Hf₂Nb₃AlN₆ (Amm2, No. 38)
functional: HSE06
calculated band gap E_g: 0.00 eV

KU₂Te₆ (Immm, No. 71)
functional: r²SCAN
magnetization M: 0.50 Bohr magnetons per atom

HfPd2In (P4/mmm), +0.75% uniaxial strain along [100]
functional: r²SCAN+SOC
average DOS within approximately ±0.2 eV of the Fermi level: 0.462 states/eV per atom
avg. Fermi velocity v_F: 4.346 10⁵ m/s
strain energy: 0.254 meV per atom
axial stress under uniaxial loading (tensile positive): 0.613 GPa

Be₂Cd₃SSe₄ (I4̄m2, No. 119), +3% equibiaxial strain in (001)
functional: GGA-PBEsol
volume per atom: 23.1 A^3/atom

Rb₃TaTe₄ (I4̄3m, No. 217)
functional: DSH
calculated minimum direct band gap: 2.744 eV

Au₈InSn₂ (C2/m, No. 12), -2.25% equibiaxial strain in (001)
functional: HSE06
average DOS within approximately ±0.4 eV of the Fermi level: 0.286 states/eV per atom

cubic perovskite caesium magnesium fluoride
functional: LDA
remark: doubtful: it includes the strain energy of another functional's geometry
heat of formation: -3.60 eV per atom

TaW₃S₄Se₄ (Imm2, No. 44)
functional: r²SCAN+D3(BJ)
average DOS within approximately ±0.4 eV of the Fermi level: 0.263 states/eV per atom

C₁₄H₄Te₁₂ (P1̄, No. 2), pressurized to 3 GPa
functional: r²SCAN+D3(BJ)
calculated band gap E_g: 0.00 eV

MoRh3Al2 (P4/mmm), -1.5% uniaxial strain along [001]
functional: HSE06
remark: doubtful: the average over energy may be far from the value at the Fermi level itself, and can even change the other way
average DOS within approximately ±0.2 eV of the Fermi level: 0.187 states/eV per atom

Zn₅Hg₂Se₇ (R3m, No. 160)
functional: TASK
calculated minimum direct band gap: 1.165 eV

ordered K₀.₂₅Rb₀.₇₅LiTe (Amm2, No. 38)
functional: GGA-PBEsol
volume per atom: 30.9 A^3/atom

N-Nb2O5 (C2/m), +2% biaxial strain in the (001) plane
functional: HSE06
out-of-plane strain ε_⊥ for the (001) orientation: -0.881 %

Cu₂ZrTe₃ (Imm2, No. 44)
functional: GGA-PBEsol
lowest q = 0 optical phonon frequency ν_opt (minus sign if imaginary): 10.95 cm-1

Ba₂CaSe₂F₂ (P4̄m2, No. 115)
functional: SevenNet-0+D3(BJ) (machine-learned potential)
bulk modulus B: 42 GPa

COS (R3m), at 4 GPa
functional: optPBE-vdW
volume per atom: 16.7 A^3/atom

Pd₅Ag₂S (I4mm, No. 107)
functional: r²SCAN
heat of formation: -0.11 eV per atom

Sr₂ScAuS₆ (Fm3̄m, No. 225)
functional: PET-OMat-S (machine-learned potential)
lowest q = 0 optical phonon frequency ν_opt (minus sign if imaginary): -138.4 cm-1

AgAu₃Pb (C2/c, No. 15)
functional: GGA-PBEsol
lowest q = 0 optical phonon frequency ν_opt (minus sign if imaginary): 24.84 cm-1

C₆H₂₂Br₄N₂Sn (P1̄, No. 2)
functional: PET-MAD-S 1.6+D3(BJ) (machine-learned potential)
heat of formation: -0.35 eV per atom

SnZrO₃ (P4mm, No. 99), +1% [110] uniaxial strain
functional: r²SCAN
unit-cell edge length a: 4.102 Å
c-axis lattice parameter: 4.318 Å
ρ_calc: 5.894 g cm⁻³
average nearest-neighbor distance: 2.101 Å
shortest Sn–X distance (X in the first shell): 2.433 Å
distance from Sn to its farthest first-shell neighbor: 2.433 Å

C₂H₆N₁₀S₂ (P1̄, No. 2), pressurized to 3 GPa
functional: DD-PBE0
calculated minimum direct band gap: 3.891 eV

RuIr₄Ni₅ (P3m1, No. 156)
functional: PET-OMat-S (machine-learned potential)
lowest q = 0 optical phonon frequency ν_opt (minus sign if imaginary): 34.21 cm-1

magnesium indium selenide (MgIn₂Se₄) (I4̄, No. 82)
functional: optPBE-vdW
heat of formation: -0.77 eV per atom

Mg₃Cu₂Cd₂P₄ (P3̄m1, No. 164)
functional: PET-OMat-S (machine-learned potential)
isotropic shear modulus μ (Hill approximation): 21.08 GPa
Young's modulus E in the Hill approximation: 57.61 GPa
elastic constant C11: 121.4 GPa
elastic constant C12: 82.69 GPa
elastic constant C13: 43.07 GPa
elastic constant C33: 89.36 GPa

CdSn₂Se₂Te (I4/mmm, No. 139)
functional: HSE06
calculated band gap E_g: 0.00 eV

RbGaAsH (P6₃mc, No. 186)
functional: r²SCAN+D3(BJ)
calculated band gap E_g: 1.41 eV

C₁₄H₁₀N₄O₄ (P1̄, No. 2), pressurized to 2 GPa
functional: DD-r²SCANH
calculated band gap E_g: 5.97 eV

LiAgF₂ (Pmma, No. 51)
functional: r²SCAN
ρ_calc: 4.844 g cm⁻³
average nearest-neighbor distance: 2.221 Å
unit-cell edge length a: 5.706 Å
cell length b: 2.943 Å
c-axis lattice parameter: 6.237 Å
avg. NN distance at the Li site (6 neighbors): 2.394 Å

Li₃Tl (Fm3̄m, No. 225)
functional: HSE06
average DOS within approximately ±0.2 eV of the Fermi level: 0.318 states/eV per atom
avg. Fermi velocity v_F: 10.37 10⁵ m/s

Hf2Mn3Ru (R-3m)
functional: LDA
magnetization M: 0.05 Bohr magnetons per atom

Fe₃Rh₅ (P4/mmm, No. 123)
functional: GGA-PBEsol
average DOS within approximately ±0.2 eV of the Fermi level: 1.295 states/eV per atom
spin polarization near the Fermi level: 15.75 %
maximum atom-resolved spin moment: 2.276 μB
MAE (positive for easy axis): -0.101 meV per atom
magnetocrystalline anisotropy energy per unit volume (positive values favor an easy axis): -1.282 MJ/m³
orbital moment m_orb of the most strongly magnetic element: 0.057 μB